| Formula | Symmetry | Theory | Result |
|---|---|---|---|
| RbTlNbBr6 | C2/c, no. 15 | r²SCAN+rVV10 shifted to the HSE06 gap | static index of refraction (electronic only) 2.05; high-frequency dielectric constant 4.21; RI at 589 nm 1.96; double refraction at long wavelengths 0.191; double refraction for 589 nm light 0.132; direct-transition absorption onset at α = 1 × 10⁴ cm⁻¹ 1.45 eV |
| Mn2O(PO4) | C2/c, no. 15 | r²SCAN+U shifted to the HSE06 gap | static index of refraction (electronic only) 1.96; high-frequency dielectric constant 3.85; RI at 589 nm 2.57; double refraction at long wavelengths 0.317; double refraction for 589 nm light 1.338; direct-transition absorption onset at α = 1 × 10⁴ cm⁻¹ 2.10 eV |
| RbCaYCl6 | P-31c, no. 163 | r²SCAN+rVV10 shifted to the HSE06 gap | static index of refraction (electronic only) 1.62; high-frequency dielectric constant 2.62; RI at 589 nm 1.64; double refraction at long wavelengths 0.011; double refraction for 589 nm light 0.011; Abbe number 44 |
| Cs2Br5Cl12 | C2/m, no. 12 | r²SCAN+rVV10 shifted to the HSE06 gap | static index of refraction (electronic only) 2.65; high-frequency dielectric constant 7.04; RI at 589 nm 2.14; double refraction at long wavelengths 0.752; double refraction for 589 nm light 0.287; direct-transition absorption onset at α = 1 × 10⁴ cm⁻¹ 0.68 eV |
| NH4CaBr3 | P21, no. 4 | r²SCAN+rVV10 shifted to the HSE06 gap | static index of refraction (electronic only) 1.75; high-frequency dielectric constant 3.07; RI at 589 nm 1.78; double refraction at long wavelengths 0.022; double refraction for 589 nm light 0.024; Abbe number 36 |
| Na4U3ZrN8 | R-3m, no. 166 | r²SCAN shifted to the HSE06 gap | static index of refraction (electronic only) 2.46; high-frequency dielectric constant 6.05; RI at 589 nm 2.67; double refraction at long wavelengths 0.520; double refraction for 589 nm light 0.724; direct-transition absorption onset at α = 1 × 10⁴ cm⁻¹ 2.51 eV |
| Ba2Pb | Pnma, no. 62 | r²SCAN shifted to the HSE06 gap+SOC | static index of refraction (electronic only) 4.39; high-frequency dielectric constant 19.3; RI at 589 nm 3.20; double refraction at long wavelengths 0.298; double refraction for 589 nm light 0.277; direct-transition absorption onset at α = 1 × 10⁴ cm⁻¹ 0.33 eV |
| Tl3Ca2OsO6 | C2/m, no. 12 | r²SCAN shifted to the HSE06 gap | static index of refraction (electronic only) 2.84; high-frequency dielectric constant 8.06; RI at 589 nm 2.82; double refraction at long wavelengths 0.138; double refraction for 589 nm light 0.359; direct-transition absorption onset at α = 1 × 10⁴ cm⁻¹ 1.23 eV |